{"compound": "Hf2InC", "space_group": "R-3m", "method": "rMS-RPBEl", "density of states within about 0.4 eV of the Fermi level [states/eV per atom]": 0.266}
{"compound": "rhombohedral Mo₂Ta₂Nb₃", "space_group": "R-3m", "method": "r²SCAN+D3(BJ)", "formation energy [eV per atom]": -0.11}